monoclinic BiSn$_{2}$In$_{6}$ (space group C2/c, #15) was studied in r2SCAN meta-GGA, where its D(E$_{F}$) with spin-orbit interaction equals 0.44 per eV per atom.
YIr6Ge3Si (space group P-6m2) was studied in r2SCAN meta-GGA, where its formation energy per atom equals -0.66 eV per atom.
Within r2SCAN+rVV10, triclinic C$_{30}$H$_{26}$N$_{8}$NiO$_{4}$S$_{6}$ (space group P$\bar{1}$, #2) is found to have a closest Ni–S contact distance of 2.17 Å.
Within r2SCAN meta-GGA, tetragonal V$_{2}$PuCaO$_{8}$ (space group I$\bar{4}$m2, #119) is found to have a volume magnetization μ$_{0M}$ of 0.29 T.
cubic IrNaK$_{2}$O$_{6}$ (space group Fm$\bar{3}$m, #225) was studied in r2SCAN meta-GGA, where its conduction-band effective mass equals 1.20 mₑ.
orthorhombic PtPd$_{6}$Cr$_{2}$ (space group Fmmm, #69) was studied in r2SCAN meta-GGA, where its N_3d(E$_{F}$) of Cr in states/(eV·Cr atom) equals 1.39, its N_4d(E$_{F}$) of Pd in states/(eV·Pd atom) equals 0.82 and its N_5d(E$_{F}$) of Pt in states/(eV·Pt atom) equals 0.97.
tetragonal RuNb$_{7}$ (space group I4/mmm, #139) was studied in r2SCAN meta-GGA, where its plasma frequency equals 6.43 eV, its Fermi velocity v$_{F}$ (rms) equals 5.86 ×10⁵ m/s, its resistivity–mean free path product (ρλ) equals 7.53 ×10⁻¹⁶ Ω m², its ω$_{p}$,min equals 5.31 eV, its plasma frequency along the direction where it is highest equals 6.92 eV and its product of bulk resistivity and mean free path (ρ$_{0λ}$) along the optimal axis equals 6.50 ×10⁻¹⁶ Ω m².
monoclinic BiY$_{6}$As$_{3}$P$_{2}$ (space group C2/m, #12) was studied in r2SCAN+rVV10, where its CIE L* equals 66, its colour parameter a* equals 1, its b* coordinate in CIELAB colour space equals 0.00 and its colour coordinate C* (CIELAB) equals 1.